DFT results

Compound	Space group	Theory	Remark	Result
La4Os12Ir3As49	R-3	r²SCAN	-	energy relative to competing phases 29 meV per atom
AgCuCdSiSe₄(001) slab	I4̄	r²SCAN	may be polar	E_surf 0.96 J/m^2
Ca7BiCu16O32	P-4	r2SCAN+U	-	ρ 5.43 g/cm^3; energy relative to competing phases 7 meV per atom; DOS(EF) 0.12 per eV per atom
SrYScO₄	Pnma	r²SCAN	-	ρ 4.97 g/cm^3; energy relative to competing phases 28 meV per atom; E_coh per atom 6.65 eV/atom